1. SiTe2 [P21/c], temperature: 300: r²SCAN+rVV10 lattice thermal conductivity in its best direction at 300 K by the Boltzmann equation in r2SCAN 1.98 W/(m K), mean lattice thermal conductivity with one isotope of each element at 300 K by the Boltzmann equation in r2SCAN 1.40 W/(m K), share of the heat-carrying phonons' scattering that is by four-phonon collisions at 300 K by the Boltzmann equation in r2SCAN 11.0 %, free path beyond which half of the heat is carried at 300 K by the Boltzmann equation in r2SCAN 17.3 nm, lattice thermal conductivity along a at 300 K by the Boltzmann equation in r2SCAN 0.63 W/(m K), lattice thermal conductivity along b at 300 K by the Boltzmann equation in r2SCAN 1.50 W/(m K)
2. CuAl2AsSe2 [I-4m2]: r2SCAN lattice thermal conductivity in its best direction at 300 K by the Boltzmann equation in r2SCAN 10.04 W/(m K), rise in the lattice thermal conductivity in r2SCAN at 300 K with one isotope of each element 1.4 %